First-principles data

Q: What does revPBE give for the (100) surface of WTiO4 (space group Imm2) (4.0 Å film)?
A: The IP is 4.11 eV.

Q: What does PBEsol give for zinc metasilicate (100) (space group C2/m, No. 12) (5.9 Å film)?
A: The specific surface energy is 0.74 J m-2.